optB88-vdW//rev-vdW-DF2 run on reaction Rh(EtCp)* + O* → Rh(cyclo[C(CHCH3)CHCHCHCH])* + OH* on Rh(211) (remark: this method puts whole depositions too far uphill) finished: ΔE_rxn (species adsorbed separately) = -0.40 eV